Calculated properties

## bare Ir(111), surface Ir atom (bonded to 9 Ir, and to C of the adsorbate; 0.1 Å above the adsorbate-free surface's top heavy atom; one of 2 alike) beside reacted RuCp2 (split into C10H8Ru (on Ir) and 2 × H (on Ir)), coverage 0.98 per nm²
r2SCAN+rVV10 results
remark: other products may be lower
shortest bond length Ir-Ir: 2.71 Å
longest bond length Ir-Ir: 2.73 Å
bond length Ir-C (to the adsorbate): 1.98 Å